First-principles data

Compound	Space group	Case	Theory	Result
CuGaGe₂O₆	R3	neutral Cu vacancy, 40-atom supercell	PBE+D3	density of states within about 0.4 eV of the Fermi level 0.185 states/eV per atom
CsKF2	P4/mmm	(110) surface, 8.6 Å film	r2SCAN+D3(BJ)	calculated band gap 5.2 eV
InGaSbAs	P3m1	(11-20) surface, 4.3 Å film	DFT-PBEsol	calculated smallest direct gap 1.414 eV
YbC₆	P6₃/mmc	neutral Yb vacancy, 56-atom supercell	RPBE	density of states within about 0.4 eV of the Fermi level 0.207 states/eV per atom
CuPt-ordered InGaAs2	R3m	neutral In vacancy, 28-atom cell, from the pure elements	MACE-MPA-0 (machine-learned potential)	formation energy 1.8 eV
thortveitite-type Mg₂As₂O₇	-	P-for-As substitution, 1 of 6 replaced	DFT-PBE	lattice constant a 6.580 Å; lattice constant b 8.617 Å; lattice constant c 4.792 Å; mean distance from the doped site to its 4 nearest neighbours 1.557 Å; change in volume per atom -2.123 %
dhcp K(101̄0)	-	4.1-Å-thick slab	DFT-PBE	mean distance to the nearest neighbour 4.579 Å; distance between the film's outermost nuclei 1.796 Å; shortest distance between two atoms 4.579 Å
InB₃P₂Sb₂	Pm	-	DFT-PBE	density of states within about 0.4 eV of the Fermi level 0.279 states/eV per atom
Ge₂PBr	Pmn2₁	isolated sheet, number of layers: 2	DFT-r2SCAN	ionization potential 5.7 eV
Sc2GaN3	Immm	C substituting for N (site 1 of 2), 1 in 15	mBJ	calculated widest gap near the Fermi level 1.275 eV; calculated gap between filled and empty levels 0.000 eV
NbWReS₆	Cm	isolated sheet, number of layers: 2	PBE+D3(BJ)	cleavage energy 0.6 J/m²
TiSn₃S₈	R3̄m	In-for-Sn substitution, 1 of 6 replaced	DFT-PBEsol	calculated widest gap near the Fermi level 0.469 eV; calculated gap between filled and empty levels 0.000 eV